Crystal & Case & Method & Remark & Result \\
\hline
2×2 adatom structure of clean Si(111) & band of the antisymmetric deformation of GeH3 bonded to Si (4 modes per cell) at the reacting site after the step Ge2H6(g) → GeH3* + GeH3* (at an adatom and the nearest rest atom (bare Si and bare Si)), supercell cross-section 1.5 nm² & DFT-PBEsol & not checked against measurements; the product may have lower forms; rough, from few k-points & in-plane IR intensity per cell (x + y) 190 km/mol \\
β-Si$_3$N$_4$(0001) with 6.0 NH$_2$/nm² and 6.0 NH/nm² & band of the N-H stretch of weakly hydrogen-bonded NH bonded to two Si (2 modes per cell) at the reacting site before the step Ru(chd)(CO)3 → Ru(chd)(CO)2* + CO (chd = 1,3-cyclohexadiene), supercell cross-section 1.5 nm² & rev-vdW-DF2 & not checked against measurements & infrared band strength per cell for out-of-plane polarisation 25 km/mol \\
amorphous InGaZnO$_4$ slab bearing 6.9 OH per square nanometer of surface & band of the antisymmetric deformation of SiH3 bonded to O (mixed with the umbrella of SiH3 bonded to O; Si-O stretch of O bonded to Ga and Si; the higher in wavenumber of 2 such; one mode per cell) at the reacting site before the step O-SiH3* + H2O → O-SiH2(OH)* + H2 (earlier: SiH3(NiPr2) binds at O-H and loses NiPr2 as HNiPr2), supercell cross-section 1.2 nm² & r2SCAN+rVV10 & not checked against measurements; one small patch, and a learned potential made the glass & infrared band strength per cell for out-of-plane polarisation 3.8 km/mol \\
α-cristobalite SiO$_2$(101) surface with 4.9 single silanol groups per nm² & band of the O-H stretch of OH bonded to Hf and In (mixed with the O-H stretch of OH bonded to Hf; one mode per cell) at the reacting site after the step Hf-O-H* + InMe3 → Hf-O-InMe2* + CH4 (earlier: HfCl4 binds at O-H and loses Cl as HCl, then H2O replaces the grafted group's Cl with OH, releasing HCl (three times)), supercell cross-section 1.6 nm² & DFT-PBEsol & not checked against measurements; noisy force constants; the product may have lower forms; rough, from few k-points & in-plane IR intensity per cell (x + y) 57 km/mol \\
bare Mo(110) & band of the rock of CH2 bonded to two Mo and O (mixed with the twist of CH2 bonded to two Mo and O; one mode per cell) at the reacting site after the step OMe* → H2C=O* + H* (earlier: OMe is adsorbed alone), 1.1 nm² cell & DFT-PBEsol & not checked against measurements; the product may have lower forms & infrared band strength per cell for out-of-plane polarisation 0.0 km/mol \\
bare Ru(0001) & band of the symmetric Ru-C stretch of CH2 bonded to C and three Ru (mixed with the skeletal bend at Ru bonded to C and 9 Ru; one mode per cell) at the reacting site before the step ZnEt* → Zn* + Et* (earlier: ZnEt2 dissociates at its bond to Et), 1.0 nm² cell & r2SCAN+rVV10 & not checked against measurements & infrared band strength per cell for out-of-plane polarisation 0.1 km/mol \\
Cu(110) with no preadsorbed species & band of the antisymmetric deformation of CH3 bonded to Si (mixed with the umbrella of CH3 bonded to N; 6 modes per cell) at the reacting site after the step SiMe3(NMe2) → SiMe3* + NMe2*, supercell cross-section 1.1 nm² & DFT-PBEsol & not checked against measurements; the product may have lower forms & infrared band strength per cell for out-of-plane polarisation 1.3 km/mol \\
bare InAs(110) & band of the symmetric C-H stretch of CH3 bonded to Si (3 modes per cell) at the reacting site after the step SiMe3(NMe2) → SiMe3* + NMe2*, supercell cross-section 1.6 nm² & r2SCAN+rVV10 & not checked against measurements; the product may have lower forms & infrared band strength per cell for out-of-plane polarisation 3.3 km/mol \\